Relaxed structures from a DFT study of acetylacetone (enol) adsorbed on bare anatase TiO2(001)

They can include metastable forms and reference structures, such as a clean host or a free molecule. Learned potentials proposed many of the starting structures, and made any amorphous part.

A slab (C5H8O74Ti36), relaxed in r2SCAN+rVV10 with the first 54 atoms held:
123
Lattice="11.3252 0 0 0 11.3252 0 0 0 29" pbc="T T F"
O 3.769 2.027 5
O 7.544 2.027 5
O 11.319 2.027 5
O 3.769 5.802 5
O 7.544 5.802 5
O 11.319 5.802 5
O 3.769 9.577 5
O 7.544 9.577 5
O 11.319 9.577 5
Ti 3.769 3.681 5.552
Ti 7.544 3.681 5.552
Ti 11.319 3.681 5.552
Ti 3.769 7.456 5.552
Ti 7.544 7.456 5.552
Ti 11.319 7.456 5.552
Ti 3.769 11.231 5.552
Ti 7.544 11.231 5.552
Ti 11.319 11.231 5.552
O 1.882 0.134 5.915
O 5.657 0.134 5.915
O 9.432 0.134 5.915
O 1.882 3.909 5.915
O 5.657 3.909 5.915
O 9.432 3.909 5.915
O 1.882 7.684 5.915
O 5.657 7.684 5.915
O 9.432 7.684 5.915
O 3.769 3.637 7.476
O 7.544 3.637 7.476
O 11.319 3.637 7.476
O 3.769 7.412 7.476
O 7.544 7.412 7.476
O 11.319 7.412 7.476
O 3.769 11.187 7.476
O 7.544 11.187 7.476
O 11.319 11.187 7.476
Ti 1.881 3.761 7.87
Ti 5.657 3.761 7.87
Ti 9.432 3.761 7.87
Ti 1.881 7.536 7.87
Ti 5.657 7.536 7.87
Ti 9.432 7.536 7.87
Ti 1.881 11.311 7.87
Ti 5.657 11.311 7.87
Ti 9.432 11.311 7.87
O 1.881 1.839 8.29
O 5.657 1.839 8.29
O 9.432 1.839 8.29
O 1.881 5.614 8.29
O 5.657 5.614 8.29
O 9.432 5.614 8.29
O 1.881 9.389 8.29
O 5.657 9.389 8.29
O 9.432 9.389 8.29
O 1.876 7.513 9.84
O 1.876 11.271 9.836
O 1.882 3.732 9.894
O 5.617 3.73 9.874
O 9.475 3.73 9.876
O 5.671 7.505 9.851
O 9.455 7.496 9.86
O 5.653 11.289 9.859
O 9.397 11.281 9.859
Ti 1.875 9.397 10.23
Ti 5.681 9.416 10.241
Ti 9.412 9.411 10.246
Ti 1.862 1.842 10.276
Ti 5.577 1.872 10.31
Ti 9.442 1.867 10.304
Ti 1.918 5.626 10.292
Ti 5.644 5.633 10.284
Ti 9.498 5.63 10.307
O 7.547 9.303 10.645
O 3.773 9.367 10.618
O 11.311 9.371 10.638
O 3.741 1.771 10.723
O 7.499 1.795 10.72
O 11.297 1.755 10.688
O 7.577 5.52 10.693
O 3.789 5.649 10.684
O 0.033 5.623 10.757
O 1.846 1.626 12.187
O 5.67 5.845 12.237
O 1.944 5.965 12.222
O 1.879 9.479 12.184
O 5.663 9.528 12.185
O 9.428 9.485 12.201
O 5.56 1.942 12.329
O 9.435 1.867 12.264
O 9.481 5.766 12.29
Ti 11.312 9.412 12.548
Ti 3.778 9.49 12.518
Ti 7.502 1.748 12.603
Ti 7.571 5.55 12.587
Ti 7.544 9.33 12.587
Ti 11.3 1.467 12.692
Ti 0.054 6.009 12.728
Ti 3.819 6.169 12.678
Ti 3.69 1.539 12.768
O 7.515 0.069 13.135
O 7.543 3.875 13.112
O 7.549 7.683 13.152
O 11.319 7.732 13.295
O 3.811 7.868 13.305
O 11.282 11.099 13.294
O 3.785 11.176 13.283
O 0.163 2.557 14.083
O 0.294 4.846 14.069
O 3.805 5.151 14.131
O 3.193 2.395 14.303
H 3.001 4.9 14.622
C 0.334 3.677 14.879
H 9.554 3.812 15.22
C 2.81 2.974 15.434
C 1.625 3.59 15.673
C 10.461 3.764 15.824
H 4.785 3.43 16.069
H 10.537 4.66 16.44
C 3.893 2.947 16.472
H 10.43 2.881 16.462
H 4.148 1.908 16.693
H 1.546 4.034 16.658
H 3.591 3.445 17.39

A slab (C5H8O74Ti36), relaxed in r2SCAN+rVV10 with the first 54 atoms held:
123
Lattice="11.3252 0 0 0 11.3252 0 0 0 29" pbc="T T F"
O 3.769 2.027 5
O 7.544 2.027 5
O 11.319 2.027 5
O 3.769 5.802 5
O 7.544 5.802 5
O 11.319 5.802 5
O 3.769 9.577 5
O 7.544 9.577 5
O 11.319 9.577 5
Ti 3.769 3.681 5.552
Ti 7.544 3.681 5.552
Ti 11.319 3.681 5.552
Ti 3.769 7.456 5.552
Ti 7.544 7.456 5.552
Ti 11.319 7.456 5.552
Ti 3.769 11.231 5.552
Ti 7.544 11.231 5.552
Ti 11.319 11.231 5.552
O 1.882 0.134 5.915
O 5.657 0.134 5.915
O 9.432 0.134 5.915
O 1.882 3.909 5.915
O 5.657 3.909 5.915
O 9.432 3.909 5.915
O 1.882 7.684 5.915
O 5.657 7.684 5.915
O 9.432 7.684 5.915
O 3.769 3.637 7.476
O 7.544 3.637 7.476
O 11.319 3.637 7.476
O 3.769 7.412 7.476
O 7.544 7.412 7.476
O 11.319 7.412 7.476
O 3.769 11.187 7.476
O 7.544 11.187 7.476
O 11.319 11.187 7.476
Ti 1.881 3.761 7.87
Ti 5.657 3.761 7.87
Ti 9.432 3.761 7.87
Ti 1.881 7.536 7.87
Ti 5.657 7.536 7.87
Ti 9.432 7.536 7.87
Ti 1.881 11.311 7.87
Ti 5.657 11.311 7.87
Ti 9.432 11.311 7.87
O 1.881 1.839 8.29
O 5.657 1.839 8.29
O 9.432 1.839 8.29
O 1.881 5.614 8.29
O 5.657 5.614 8.29
O 9.432 5.614 8.29
O 1.881 9.389 8.29
O 5.657 9.389 8.29
O 9.432 9.389 8.29
O 1.896 7.509 9.841
O 9.397 7.504 9.848
O 1.925 3.727 9.876
O 5.599 3.724 9.87
O 9.438 3.722 9.866
O 5.66 7.506 9.85
O 1.844 11.273 9.856
O 5.683 11.278 9.858
O 9.444 11.286 9.864
Ti 1.852 9.405 10.249
Ti 1.89 1.858 10.292
Ti 5.621 1.869 10.289
Ti 9.471 1.88 10.313
Ti 1.899 5.635 10.274
Ti 5.627 5.638 10.279
Ti 9.42 5.65 10.272
Ti 5.679 9.414 10.25
Ti 9.424 9.426 10.264
O 11.316 5.575 10.631
O 3.767 9.354 10.637
O 3.776 1.698 10.692
O 0.006 1.796 10.729
O 7.542 1.777 10.712
O 7.524 5.497 10.663
O 3.768 5.636 10.704
O 7.546 9.308 10.66
O 11.305 9.272 10.655
O 1.922 1.869 12.233
O 5.647 5.839 12.229
O 9.408 5.833 12.212
O 1.883 5.882 12.207
O 1.877 9.477 12.204
O 5.653 9.495 12.207
O 9.423 9.545 12.221
O 5.611 1.959 12.286
O 9.453 1.956 12.301
Ti 3.765 9.404 12.528
Ti 7.544 1.763 12.602
Ti 7.532 5.569 12.578
Ti 11.311 5.636 12.553
Ti 7.545 9.332 12.594
Ti 11.304 9.325 12.584
Ti 3.783 1.518 12.701
Ti 0.026 1.726 12.712
Ti 3.757 6 12.669
O 11.299 3.981 13.021
O -0.001 0.021 13.107
O 7.522 0.094 13.143
O 7.528 3.911 13.142
O 7.543 7.686 13.165
O 11.293 7.69 13.2
O 3.766 11.149 13.224
O 3.77 7.722 13.271
O 3.724 4.698 13.891
O 3.541 2.434 14.297
H 1.914 1.873 14.531
O 0.972 2.086 14.748
C 3.509 3.713 14.881
H 5.599 3.67 15.318
H 10.292 3.673 15.342
C 1.046 3.28 15.448
C 2.177 3.986 15.539
C 4.667 3.806 15.868
C 11.081 3.616 16.097
H 2.15 4.887 16.14
H 4.671 4.786 16.346
H 4.568 3.031 16.628
H 11.143 4.572 16.614
H 10.804 2.839 16.813

A slab (C5H8O74Ti36), relaxed in r2SCAN+rVV10 with the first 54 atoms held:
123
Lattice="11.3252 0 0 0 11.3252 0 0 0 29" pbc="T T F"
O 3.769 2.027 5
O 7.544 2.027 5
O 11.319 2.027 5
O 3.769 5.802 5
O 7.544 5.802 5
O 11.319 5.802 5
O 3.769 9.577 5
O 7.544 9.577 5
O 11.319 9.577 5
Ti 3.769 3.681 5.552
Ti 7.544 3.681 5.552
Ti 11.319 3.681 5.552
Ti 3.769 7.456 5.552
Ti 7.544 7.456 5.552
Ti 11.319 7.456 5.552
Ti 3.769 11.231 5.552
Ti 7.544 11.231 5.552
Ti 11.319 11.231 5.552
O 1.882 0.134 5.915
O 5.657 0.134 5.915
O 9.432 0.134 5.915
O 1.882 3.909 5.915
O 5.657 3.909 5.915
O 9.432 3.909 5.915
O 1.882 7.684 5.915
O 5.657 7.684 5.915
O 9.432 7.684 5.915
O 3.769 3.637 7.476
O 7.544 3.637 7.476
O 11.319 3.637 7.476
O 3.769 7.412 7.476
O 7.544 7.412 7.476
O 11.319 7.412 7.476
O 3.769 11.187 7.476
O 7.544 11.187 7.476
O 11.319 11.187 7.476
Ti 1.881 3.761 7.87
Ti 5.657 3.761 7.87
Ti 9.432 3.761 7.87
Ti 1.881 7.536 7.87
Ti 5.657 7.536 7.87
Ti 9.432 7.536 7.87
Ti 1.881 11.311 7.87
Ti 5.657 11.311 7.87
Ti 9.432 11.311 7.87
O 1.881 1.839 8.29
O 5.657 1.839 8.29
O 9.432 1.839 8.29
O 1.881 5.614 8.29
O 5.657 5.614 8.29
O 9.432 5.614 8.29
O 1.881 9.389 8.29
O 5.657 9.389 8.29
O 9.432 9.389 8.29
O 1.882 7.509 9.848
O 9.447 11.263 9.809
O 1.853 3.733 9.877
O 5.691 3.73 9.874
O 9.43 3.73 9.897
O 5.673 7.502 9.859
O 9.436 7.511 9.851
O 1.865 11.294 9.865
O 5.636 11.29 9.863
Ti 1.899 9.418 10.245
Ti 5.633 9.414 10.243
Ti 9.438 9.389 10.231
Ti 9.418 1.826 10.255
Ti 1.816 1.881 10.316
Ti 5.68 1.876 10.308
Ti 1.861 5.642 10.293
Ti 5.715 5.633 10.296
Ti 9.448 5.613 10.306
O 3.767 9.316 10.641
O -0.001 9.372 10.642
O 7.544 9.393 10.626
O 3.743 1.798 10.732
O 7.538 1.8 10.68
O 11.293 1.834 10.719
O 3.797 5.526 10.684
O 0 5.644 10.724
O 7.568 5.64 10.727
O 9.412 1.305 12.111
O 1.905 5.875 12.222
O 1.886 9.503 12.196
O 5.654 9.477 12.188
O 9.432 9.49 12.191
O 1.788 1.904 12.33
O 5.697 1.88 12.296
O 5.699 5.763 12.284
O 9.453 5.882 12.258
Ti 7.538 9.43 12.531
Ti 3.743 1.746 12.61
Ti 3.784 5.545 12.582
Ti 3.77 9.329 12.588
Ti 0.006 9.461 12.553
Ti 7.56 1.415 12.676
Ti 11.227 1.478 12.723
Ti 0.03 6.11 12.708
Ti 7.564 6.056 12.727
O 3.759 0.064 13.133
O 3.749 3.865 13.083
O 3.787 7.686 13.157
O 0.01 7.823 13.324
O 7.55 7.762 13.283
O 7.468 11.074 13.338
O 0.034 11.137 13.351
O 8.166 2.461 13.999
O 10.529 2.573 14.048
O 0.109 5.064 14.121
H 11.141 4.122 14.172
O 7.727 5.06 14.231
C 9.279 2.555 14.837
H 9.433 0.433 15.136
C 8.511 4.94 15.316
C 9.201 3.828 15.618
H 9.046 6.978 15.573
C 9.35 1.335 15.741
C 8.575 6.177 16.151
H 8.445 1.281 16.346
H 10.219 1.409 16.394
H 7.568 6.511 16.408
H 9.82 3.862 16.505
H 9.15 6.014 17.059

A slab (C5H8O74Ti36), relaxed in r2SCAN+rVV10 with the first 54 atoms held:
123
Lattice="11.3252 0 0 0 11.3252 0 0 0 29" pbc="T T F"
O 3.769 2.027 5
O 7.544 2.027 5
O 11.319 2.027 5
O 3.769 5.802 5
O 7.544 5.802 5
O 11.319 5.802 5
O 3.769 9.577 5
O 7.544 9.577 5
O 11.319 9.577 5
Ti 3.769 3.681 5.552
Ti 7.544 3.681 5.552
Ti 11.319 3.681 5.552
Ti 3.769 7.456 5.552
Ti 7.544 7.456 5.552
Ti 11.319 7.456 5.552
Ti 3.769 11.231 5.552
Ti 7.544 11.231 5.552
Ti 11.319 11.231 5.552
O 1.882 0.134 5.915
O 5.657 0.134 5.915
O 9.432 0.134 5.915
O 1.882 3.909 5.915
O 5.657 3.909 5.915
O 9.432 3.909 5.915
O 1.882 7.684 5.915
O 5.657 7.684 5.915
O 9.432 7.684 5.915
O 3.769 3.637 7.476
O 7.544 3.637 7.476
O 11.319 3.637 7.476
O 3.769 7.412 7.476
O 7.544 7.412 7.476
O 11.319 7.412 7.476
O 3.769 11.187 7.476
O 7.544 11.187 7.476
O 11.319 11.187 7.476
Ti 1.881 3.761 7.87
Ti 5.657 3.761 7.87
Ti 9.432 3.761 7.87
Ti 1.881 7.536 7.87
Ti 5.657 7.536 7.87
Ti 9.432 7.536 7.87
Ti 1.881 11.311 7.87
Ti 5.657 11.311 7.87
Ti 9.432 11.311 7.87
O 1.881 1.839 8.29
O 5.657 1.839 8.29
O 9.432 1.839 8.29
O 1.881 5.614 8.29
O 5.657 5.614 8.29
O 9.432 5.614 8.29
O 1.881 9.389 8.29
O 5.657 9.389 8.29
O 9.432 9.389 8.29
O 1.886 7.502 9.843
O 1.884 3.735 9.855
O 5.652 3.718 9.864
O 9.425 3.726 9.859
O 5.684 7.504 9.852
O 9.404 7.503 9.851
O 1.836 11.282 9.876
O 5.643 11.281 9.864
O 9.485 11.286 9.87
Ti 1.871 1.86 10.289
Ti 5.618 1.876 10.304
Ti 9.46 1.855 10.29
Ti 1.913 5.634 10.251
Ti 9.407 5.635 10.25
Ti 5.655 5.651 10.268
Ti 1.851 9.404 10.273
Ti 5.665 9.425 10.276
Ti 9.461 9.409 10.277
O 3.779 5.555 10.645
O 11.314 5.622 10.633
O 3.756 1.773 10.709
O 7.542 1.75 10.709
O 11.312 1.917 10.712
O 7.541 5.511 10.655
O 3.766 9.28 10.652
O 7.558 9.332 10.668
O 11.318 9.279 10.684
O 1.863 2.011 12.23
O 1.876 5.787 12.194
O 5.671 5.791 12.216
O 9.428 5.756 12.207
O 1.862 9.421 12.225
O 5.665 9.487 12.229
O 9.457 9.467 12.233
O 5.627 1.968 12.295
O 9.461 1.965 12.287
Ti 11.323 5.747 12.519
Ti 7.537 1.757 12.601
Ti 7.538 5.542 12.583
Ti 3.778 5.604 12.596
Ti 3.764 9.271 12.558
Ti 7.557 9.301 12.588
Ti 3.743 1.701 12.688
Ti 11.311 2.305 12.686
Ti 11.321 9.164 12.697
O 3.782 11.305 12.986
O 7.546 3.883 13.134
O 7.559 7.643 13.143
O 7.552 0.088 13.152
O 0.007 4.019 13.203
O 3.764 3.982 13.156
O 3.777 7.627 13.187
O 11.308 7.459 13.267
O 0.022 10.398 14.005
O 0.212 1.369 14.25
H 1.878 2 14.514
O 2.802 1.756 14.748
C 0.234 0.122 14.912
H 9.471 0.218 15.345
H 4.773 0.153 15.408
C 2.698 0.587 15.49
C 1.566 11.212 15.588
C 10.402 0.112 15.905
C 3.982 0.255 16.156
H 1.589 10.329 16.215
H 10.388 10.492 16.448
H 10.508 0.937 16.608
H 3.903 10.65 16.713
H 4.274 1.058 16.837
